Calculations on a free-standing (110) film of 6 cation layers cut from rutile (P42/mnm) TiO2 (2×1 cell, bare, doped with 1 Ba for Ti and 1 O vacancy per 38 Å² cell, dopants in the middle layers) with r²SCAN+rVV10 (remark: not checked against measurements) yield an avg. effective CN of Ba of 10.2, a ⟨d_bond⟩ of Ba of 2.823 Å, an average Bader charge of Ba of 1.62 e, a minimum Ba–oxygen vacancy separation of 0.36 Å and a mean change in the vectors of bonds distant from the dopant sites of 0.04 Å.